Computed values

- Al5NiRu5Nb (I-4m2), neutral Al vacancy (site 2 of 3), 24-atom supercell, referenced to the pure elements: r2SCAN+rVV10 defect formation energy 4.25 eV
- Al3Pd3PtGe (R3), neutral Pt vacancy, periodic cell with 32 atoms: hybrid DFT (HSE06) density of states within about 0.4 eV of the Fermi level 0.160 states/eV per atom
- AgPd3Te (P2_1/m): r2SCAN+SOC (remark: doubtful: it includes the strain energy of another functional's geometry) energy of formation -0.20 eV per atom
- Al3W6Nb2Ta (Immm): PBEsol+DMFT largest lasting moment of a d shell in the paramagnet 0.033 μB, largest instantaneous moment of a d shell 1.616 μB, mass enhancement of the quasiparticles 1.003